With DD-PBE0 on HSE06 geometries, we obtain for the vacancy-hydrogen pair (V(Si)–Hᵢ) in 4H-carborundum (4H polytype, Si(h) site, q = 0, S = 3/2, ~C_3v) (remark: such values missed their lab check; a state with opposed spins is lower; not HSE06's ground state; not corrected for spin contamination) an axial ZFS D_SS from the spin-spin interaction alone of 1310 MHz and an unsigned ZFS E value (electron spin dipolar term only) of 0.00 MHz.

With PBEsol on HSE06 geometries, we obtain for the vacancy-hydrogen pair (V(C)–Hᵢ) in cubic diamond (carbon) (spin-3/2 defect with charge 0 in a roughly C_3v configuration) (remark: such values missed their lab check; a state with opposed spins is lower; not HSE06's ground state; not corrected for spin contamination) an axial ZFS D_SS from the spin-spin interaction alone of 1481 MHz and an unsigned ZFS E value (electron spin dipolar term only) of 0.00 MHz.